HfZrO4 (HZO) (Pc), pair made of a scandium substitutional on hafnium and a titanium substitutional on hafnium, polar orthorhombic phase, Hf and Zr in alternate (001) planes, charge 0, spin 1/2, about C1 symmetry, nucleus: Sc with 7 O at 2.10 to 2.32 Å, part of the defect, 2.16 Å from the atom with the most spin / DD-PBE0 on HSE06 geometries (remark: transition-metal guests' couplings missed their lab check; a lower, rearranged state exists) / isotropic ⁴⁵Sc hyperfine coupling a: -14.0 MHz / axial ⁴⁵Sc hyperfine coupling b (A∥ = a + 2b): 0.28 MHz
the reaction Zn(C2H5)2* → Zn(C2H5)* + C2H5* on Ir(111) precovered with 2.5 Me-amd per nm², 1.61 nm² cell, Me-amd: N,N'-dimethylacetamidinate / harmonic transition-state theory on optB88-vdW//rev-vdW-DF2 (remark: the same calculation in rev-vdW-DF2 missed its lab check on clean surfaces' barriers; the saddle is mainly another motion than the bond's breaking; may be too fast, as any rise to the separated fragments isn't counted) / log10 of the reaction probability per collision from the gas (300 °C, if the layer doesn't block it): 0.0
a-In-Zn-O (cation ratio In:Zn = 1:5), In atom (bonded to 6 O; 3.91 Å from the defect) at interstitial H (charge -1; as H on metal; nearest metals Zn at 1.7 Å, Zn at 1.7 Å, Zn at 2.9 Å, Zn at 3.1 Å and Zn at 3.2 Å) / r2SCAN meta-GGA (remark: such values missed their lab check, which had only other elements; a learned potential made the glass; usually not the lowest form at this charge) / quadrupole coupling C_Q of ¹¹⁵In: 141 MHz / field-gradient asymmetry η: 0.59
hexagonal NbSi2 (niobium disilicide) (P6222), copper substitutional on silicon, rich limits set by the pure elements or spontaneous vacancies, ignoring other compounds / PBEsol on r2SCAN geometries (remark: not checked against measurements) / solution energy (Nb-rich, Cu from bulk Cu): 0.32 eV / solution energy (Si-rich, Cu from bulk Cu): 1.31 eV